DFT results

HSE06 run on ordered KTe₀.₅Se₁.₅ [P2₁/c], (001) facet, thickness t = 6.3 Å finished: valence band maximum below the vacuum level = 5.74 eV
HSE06 run on NaCdAs [Pnma], (001) surface, 8.0 Å film finished: valence band maximum below the vacuum level = 3.37 eV
MS-B86bl run on CrNa₃O₄, film with its surfaces parallel to the (100) planes, slab thickness of about 10 Å, indexed in the ordered cell, O atoms nearest the surface replaced with S finished: valence band maximum below the vacuum level = 4.52 eV
LDA run on ordered Sn₀.₂₅Si₀.₂₅Ge₀.₅ [Imm2], (110) facet, H-terminated 7.8 Å slab finished: valence band maximum below the vacuum level = 4.97 eV
LDA run on Ba₂TeH₂ [I4/mmm], (100) facet, thickness t = 13.0 Å finished: valence band maximum below the vacuum level = 2.71 eV
HSE06 run on AgKCsSb [Ama2], (110) facet, thickness t = 5.1 Å finished: valence band maximum below the vacuum level = 2.39 eV
LDA run on InSbSe₂ [R3̄m], (101̄0) facet, thickness t = 7.2 Å finished: valence band maximum below the vacuum level = 4.94 eV
PBEsol run on CsAcSSe [R3m], (11-20) surface, 8.9 Å film finished: valence band maximum below the vacuum level = 4.14 eV
r2SCAN run on Gd2S3-type Sc₂O₃ [Pnma], (100) facet, thickness t = 11.2 Å finished: valence band maximum below the vacuum level = 6.91 eV
r2SCAN run on ZnHg₂Te₃ [P3m1], (112̄0) facet, thickness t = 6.7 Å finished: valence band maximum below the vacuum level = 5.23 eV
MS-B86bl run on RbTlZn2Sb2 [P-3m1], (11-20) surface, 9.0 Å film finished: valence band maximum below the vacuum level = 3.71 eV
r2SCAN run on InAs [P42/mnm], (001) surface, 6.5 Å film finished: valence band maximum below the vacuum level = 5.07 eV [experimental value: InAs (F-43m): ionisation energy 5.42 eV]
r2SCAN run on CdSiN2 [Pna21], (010) surface, 13.3 Å film finished: valence band maximum below the vacuum level = 5.72 eV
PBEsol run on RbIO₂F₂ [Pca2₁], (100) facet, thickness t = 12.7 Å finished: valence band maximum below the vacuum level = 6.18 eV
HSE06+D3 run on Si2Te2I [P-1], sheet, 1 layer finished: valence band maximum below the vacuum level = 5.37 eV
WC run on LaRbS₂ [R3̄m], (112̄0) facet, thickness t = 8.5 Å finished: valence band maximum below the vacuum level = 4.02 eV
BLYP run on GaSF, Sn substituting for Ga in a sheet, 1 in 12 (remark: doubtful) finished: valence band maximum below the vacuum level = 6.07 eV
SCAN run on zinc-blende AlAs [F-43m], (110) surface, 10.0 Å film finished: valence band maximum below the vacuum level = 5.59 eV [experimental value: AlAs (F-43m): ionisation energy 6 eV]
r2SCAN run on MoLaO₄ [C2/c], (010) facet, thickness t = 17.2 Å finished: valence band maximum below the vacuum level = 3.57 eV
HSE06 run on SrO₂ [Immm], (100) facet, thickness t = 14.7 Å finished: valence band maximum below the vacuum level = 4.19 eV
PBEsol run on LiBC [P6₃/mmc], (112̄0) facet, thickness t = 5.5 Å finished: valence band maximum below the vacuum level = 4.28 eV
HSEsol run on Mg2CdZn2S5 [I-4m2], (100) surface, 3.9 Å film finished: valence band maximum below the vacuum level = 6.77 eV
HSE06 run on Nb₂Fe₂O₇ [C2/m], (010) facet, thickness t = 8.1 Å (remark: doubtful: this k-mesh is coarse for a metal) finished: valence band maximum below the vacuum level = 6.17 eV
r2SCAN+D3(BJ)-ATM run on scrutinyite-type SnO₂, (110) facet, thickness t = 7.3 Å finished: valence band maximum below the vacuum level = 7.59 eV [experimental value: SnO2 (P42/mnm): ionisation energy 8.6 eV]